DFT results

Q: What does TM give for GaZnCuSr (No. 160)?
A: The mean density of states in a window of roughly ±0.2 eV centred on EF is 0.582 states/eV per atom and the mean Fermi velocity ⟨vF⟩ is 4.992 10⁵ m/s.